Simulation summary

When CdZn3Se3Te (space group Cm) is calculated with LDA (remark: doubtful: the gap is so narrow that the bands may be crossed or inverted), the calculated bandgap is 0.1 eV.

When SrInS2Cl (space group C2/m, No. 12) (on the lattice of SrBiS2Cl) is calculated with GW (G₀W₀@r²SCAN), the calculated bandgap is 2.6 eV.

When AlB2P2As (space group I-4m2) (+3% biaxial strain in the (100) plane, other dimensions held) is calculated with revM11, the calculated bandgap is 5.7 eV.

When Zn5CdO6 (space group R32, No. 155) is calculated with HSE06, the calculated bandgap is 2.2 eV.

We ran HSE06 on MnFe2Hf3Sb6 (space group P-31m, No. 162) and found that its calculated bandgap is 0.0 eV.

When MgCd2Zn2Te5 (space group Imm2) is calculated with HISS, the calculated bandgap is 2.3 eV.

When C40 VSi2 (space group P6222) (+2% biaxial strain in the (11-20) plane, other dimensions held) is calculated with r²SCAN, the calculated bandgap is 0.0 eV. As measured, unstrained VSi2 (P6222) has a band gap of 0 eV (a metal, no gap).